First-principles data

monoclinic Ga2O3, Zn substituting for Ga, charge +1, spin 1, on the Ga site with 4 O at a mean 1.84 Å, about Cs symmetry, nucleus: Ga with 4 O at 1.82 to 1.87 Å, 3.22 Å from the atom with the most spin, mean of 2 alike by DD-PBE0 on HSE06 geometries => ⁶⁹Ga nuclear quadrupole coupling eQV_zz/h 20.8 MHz, net unpaired spin inside the atomic Voronoi polyhedron -0.003 electrons
α-GaN, N interstitial, charge 0, spin 1/2, about Cs symmetry, nucleus: Ga with 4 N at 1.89 to 1.94 Å, 2.63 Å from the atom with the most spin, mean of 2 alike by DD-PBE0 on HSE06 geometries => ⁶⁹Ga nuclear quadrupole coupling eQV_zz/h 24.1 MHz, net unpaired spin inside the atomic Voronoi polyhedron 0.032 electrons
InGaZnO4 in P2/m, Co on Ga's site, Ga and Zn ordered in rows, charge 0, spin 2, about Cs symmetry, nucleus: Ga with 5 O at 1.88 to 2.10 Å, 3.08 Å from the atom with the most spin by PBEsol on HSE06 geometries => ⁶⁹Ga nuclear quadrupole coupling eQV_zz/h 4.85 MHz, net unpaired spin inside the atomic Voronoi polyhedron -0.002 electrons